When one impact of a neutral 5 eV Cl atom on bare Si(100), with buckled dimers (p(2×2)) (incident along the normal, on a line that passes 1.79 Å from Si at the top and 0.84 Å from Si 1.4 Å below the top, slab at 0 K, at the moment of the greatest force on the projectile) is calculated with r2SCAN+rVV10 on r2SCAN geometries (remark: not checked against measurements; one trajectory, not a mean), the potential energy relative to the slab at rest and the projectile at infinity is -0.39 eV.
When gaseous AuBr2 (name: gold dibromide) is calculated with ωB97M-V//ωB97X-D3(BJ), the Br 4p character of the vertically ionized orbital is 86 %, the Au 5d character of the vertically ionized orbital is 13 % and the rms radius of the hole orbital for vertical ionization is 2.5 Å.
We ran CCSD(T)//ωB97X-D3(BJ) on gaseous SnHMe (name: hydrido(methyl)tin) (remark: not checked against measurements) and found that its IE_v is 8.48 eV, its adiabatic IP (cation undergoes rearrangement) is 7.22 eV, its vertical EA is 0.88 eV, its adiabatic electron affinity is 0.95 eV and its anion VDE is 0.95 eV.
We ran HSE on a Hf atom (bonded to 4 O at 1.94 to 2.11 Å; 2.0 Å from the defect's centre; 0.7 Å into the amorphous HfO2 from the interface) at an O vacancy (charge 0; 1.0 Å into the amorphous Al2O3 from the interface) in a stack of a-HfO$_2$ on a-Al$_2$O$_3$ (remark: one small model of the interface) and found that its Hf IAO charge (ground state) is 1.46 e.